First-principles data

We ran PBE+D3(BJ) on a neutral vacancy on the Hf sublattice (V_{Hf}) (site 1 of 3) in Hf₃ZrSe₈ [P2/m] (supercell of 24 atoms) (remark: doubtful: the moment doesn't fit the electron count, so bands are partly filled on this k-mesh) and found that its M_tot per cell is 1.222 Bohr magnetons and its maximum atom-resolved spin moment is 0.123 Bohr magnetons.